Calculated properties

gaseous PhNO2⁻, doublet, anion of: nitrobenzene
functional: ωB97X-D3(BJ)
Hirshfeld ρ_s(N): 0.24
Hirshfeld atomic spin population of the C with no bonded H neighbors: 0.04
minimum Hirshfeld spin population on a single CH group: -0.03
highest Hirshfeld spin population among the CH groups: 0.15

gaseous PhNMe2⁺, doublet, cation of: N,N-dimethylaniline
functional: ωB97X-D3(BJ)
Hirshfeld ρ_s(N): 0.35
Hirshfeld atomic spin population of the C with no bonded H neighbors: 0.04
minimum Hirshfeld spin population on a single CH group: -0.05
highest Hirshfeld spin population among the CH groups: 0.26